DFT results

LDA run on AuCuSn2 (space group P312) finished: density of states within about 0.4 eV of the Fermi level = 0.356 states/eV per atom
r2SCAN run on MoW3Ge4Si4 (space group I4mm), In substituting for Si (next to 5 Ge, 1 Mo and 4 W), 12.5% In finished: density of states within about 0.4 eV of the Fermi level = 0.202 states/eV per atom
r2SCAN run on GaMo4S8 (space group F-43m) (remark: doubtful) finished: density of states within about 0.4 eV of the Fermi level = 0.346 states/eV per atom, spin polarisation near the Fermi level = -42.34 %
PBE run on ordered Hf0.25Ti0.75Si2 (space group C222), neutral titanium vacancy (site 1 of 2), supercell size: 24 atoms finished: density of states within about 0.4 eV of the Fermi level = 0.432 states/eV per atom